First-principles data

Within PET-MAD-S 1.6 (machine-learned potential), rhombohedral CGe2Pb2Sn3 (R3m) (remark: doubtful: the cell and its end members may not have kept one structure) is found to have a mixing enthalpy with respect to R3m Sn3Ge3Pb2 and R3m Sn3C3Pb2 of 140.4 meV per atom.